DFT results

- (101)-oriented Ti₆CBi₂ surface [I4/mmm], 19.4 Å thick layer: hybrid DFT (HSE06) calculated band gap Eg 0.00 eV
- SrTaNO₂ [I4cm], neutral V_{O}, 40-atom host supercell, chemical potentials taken from the elemental phases: DFT (r2SCAN) formation energy 6.56 eV
- Ir₅Au [P2/m]: DFT (r2SCAN) volume 14.8 Å^3/atom
- LaCuIrGe₂ [I4̄m2], Rh_{Ir}, 1/5 substitution: vdW-DF-C09 DOS within ~0.4 eV of EF 0.651 states/eV per atom
- AgCuAl₂Se₄ [I4̄2m], Zn_{Al}, 25% Zn-doped: DFT (r2SCAN) lattice constant a 5.595 Å, lattice parameter c 11.78 Å, average distance from the dopant site to its 4 nearest neighbors 2.454 Å, volumetric strain based on volume per atom 0.039 %
- (101̄1)-oriented TiCo₆Si₆ surface [P6/mmm], 3.6 Å thick layer: DFT (PBEsol) E_vac − EF 4.80 eV
- ordered Hg₀.₆Zn₀.₄Te [Cm], Ga_{Zn}, 1/6 substitution: r2SCAN+D3(BJ)-ATM (remark: doubtful) substitution energy 0.97 eV
- Ag3CuAl2 [P4mm], (110) surface, 10.7 Å film: hybrid DFT (HSE06) (remark: doubtful: it includes the strain energy of another functional's geometry) surface energy per unit area 0.98 J m-2